Task: estimate the LDA+U result for VMoF6 (vanadium molybdenum fluoride) (R-3, rhombohedral) (remark: doubtful: it relaxed to a cell whose proportions differ from the given one's by over 8%).
Answer: atomic volume 12.0 Å³/atom

Task: estimate the LAK result for Pb2Sn2HgSe5 (lead tin mercury selenide) (Cm, monoclinic).
Answer: theoretical direct band gap 0.891 eV

Task: estimate the r2SCAN result for Sc3AlN4 (Pm-3m) (at 8 GPa).
Answer: lowest optical-branch frequency at the BZ center (negative for an imaginary mode) -44.32 cm^-1

Q: What does PET-OMAD-S (machine-learned potential) give for La3GeTe2 (P-3m1, trigonal)?
A: The elastic modulus C44 is 44.72 GPa, the Hill-averaged Poisson ratio is 0.315, the longitudinal wave speed cL in a polycrystal is 3.614 km/s, the speed of sound (shear waves, polycrystal) is 1.877 km/s and the Debye characteristic temperature from elastic data is 196.9 K.

Task: estimate the HISS+SOC result for Cd2Mg2S3Se (Pmm2, orthorhombic).
Answer: atomic volume 24.6 Å³/atom

Q: What does r2SCAN give for SnGe (tin germanide) (P3m1, trigonal) (+1.5% isotropic strain within the (11-20) plane)?
A: The atomic volume is 29.5 Å³/atom.

Task: estimate the r2SCAN result for HfZrNiS4 (hafnium zirconium nickel sulfide) (Cm, monoclinic).
Answer: atomic volume 19.1 Å³/atom

Q: What does PBEsol give for KInMo2O8 (potassium indium molybdenum oxide) (P-3m1, trigonal) (remark: doubtful: two programs disagree under PBEsol)?
A: The birefringence (ne − no) is -0.067.

Task: estimate the HSE06 result for Hf4GeC3 (Pm-3m, cubic) (remark: doubtful: it includes the strain energy of another functional's geometry).
Answer: energy of mixing ΔE_mix (reference states: HfC and HfGe, both in space group Fm-3m) 420.5 meV atom⁻¹

Q: What does PBEsol give for BaPdO3 (R-3)?
A: The electron effective mass is 2.34 m₀.

Task: estimate the PBEsol result for intermetallic Co3Ag2Sn (C2/m, monoclinic).
Answer: atomic volume 14.4 Å³/atom

Task: estimate the HISS result for Mg3STe2 (P-3m1, trigonal).
Answer: theoretical band gap Eg 1.45 eV

Q: What does MS2 give for SrMgSe2 (R3m)?
A: The hole eff. mass (directional harmonic avg.) is 0.419 m₀.

Q: What does PET-OMat-S+D3(BJ) (machine-learned potential) give for Mg2HgZn2Se5 (magnesium mercury zinc selenide) (R3m, rhombohedral) ([11-20] axis strained uniaxially by +2%) (remark: without LO-TO splitting)?
A: The highest Γ-point phonon frequency is 325 cm^-1.

Task: estimate the HSE06 result for Y2AgAuTe (yttrium silver gold telluride) (P-6m2, hexagonal) (at 6 gigapascals).
Answer: electronic DOS in a window of about ±0.2 eV centered on the Fermi energy 0.776 states/eV per atom

Q: What does HSE06 give for LiLaTiO4 (P4/nmm)?
A: The theoretical band gap Eg is 4.04 eV.

Q: What does PBEsol give for Cs2AuBr (R3m) (remark: without LO-TO splitting)?
A: The highest Γ-point phonon frequency is 79 cm^-1.

Q: What does PBEsol give for Ca4PAsO (I4mm, tetragonal)?
A: The formation energy per atom is -1.75 eV/atom.

Task: estimate the rev-vdW-DF2 result for intermetallic LiBaBi (P-6m2, hexagonal).
Answer: atomic volume 34.1 Å³/atom

Task: estimate the r²SCAN+D3(BJ)-ATM result for ZrTiN2 (zirconium titanium nitride) (R-3m, rhombohedral).
Answer: atomic volume 10.7 Å³/atom

Task: estimate the PBEsol result for Ag2HgSnTe4 (silver mercury tin telluride) (I-42m, tetragonal).
Answer: formation energy per atom -0.10 eV/atom

Q: What does PET-OMAD-S (machine-learned potential) give for TaTe4 (tantalum telluride) (P4/mcc, tetragonal) ([001] axis strained uniaxially by -0.8%)?
A: The lowest optical-branch frequency at the BZ center (negative for an imaginary mode) is 67.73 cm^-1.

Task: estimate the r2SCAN result for Pd3CuAg2O6 (palladium copper silver oxide) (P2/m, monoclinic) (fixed Pd3Ag2AuO6 cell).
Answer: avg. NN distance rNN 2.030 Å and average of the 4 shortest interatomic distances from the Cu site 1.956 Å

Task: estimate the HSEsol result for Zr3Te (zirconium telluride) (Pm-3n, cubic).
Answer: theoretical band gap Eg 0.00 eV